Simulation summary

ωB97M-V//r²SCAN+rVV10 predicts that the reaction Hf* + F* + HNMe2(g) → Hf(NMe2)* + HF(g) at a top Hf atom (originally bonded to 6 F) on (1̄11) surface of HfF₄ (1.78 nm² supercell) (remark: not checked against measurements) has a ligand-uptake reaction energy of 0.74 eV.